Simulation summary

Mg8Ag2Sn in C2/m, 119Sn Mössbauer parameters; r2SCAN meta-GGA; Sn isomer shift relative to CaSnO3 or SnO2 2.19 mm/s; Sn Mössbauer ΔEQ -0.94 mm/s; main component Vzz of the EFG tensor at Sn 11.2 ×10²¹ V/m²; electric field gradient asymmetry η at the tin nucleus 0.28